First-principles data

Within r2SCAN meta-GGA, K₂Zn₃H₈ in Pc is found to have an enthalpy of formation of -0.16 eV per atom. Within r2SCAN meta-GGA, a (010)-oriented surface of K₇LiPb₈O₁₂ in P1 (remark: may be polar) is found to have a surface energy γ of 0.45 J/m². He at an interstitial site (Heᵢ) in Y₆Pt₇Cu in R3̄ was studied in r2SCAN meta-GGA, where its change in total magnetic moment of the cell on adding one He atom equals 0.00 μB. Na₃LiNb₄O₁₂ in R3̄ was studied in DFT (PBEsol), where its enthalpy of formation equals -2.56 eV per atom. Within r2SCAN meta-GGA, ordered In₀.₇₅Al₀.₂₅P in P4̄3m is found to have a mass density of 4.23 g/cm^3, an E_hull (compound itself excluded from the hull) of 9 meV/atom and an energy of cohesion of 3.50 eV per atom. Within rev-vdW-DF2, BSe in R3m is found to have a mass density of 4.57 g/cm^3 and an E_hull (compound itself excluded from the hull) of 30 meV/atom. Hf₄PdGe₄ in Pnma was studied in r2SCAN meta-GGA, where its V/N equals 17.9 A^3/atom. Li₂HgZn₂SnS₆ in P4̄ was studied in r2SCAN meta-GGA, where its V/N equals 21.8 A^3/atom.